DFT results

Within DFT (PBEsol), the La-Ir-Ga compound LaIrGa3 in #107 is found to have a cell volume per atom of 20 A^3/atom.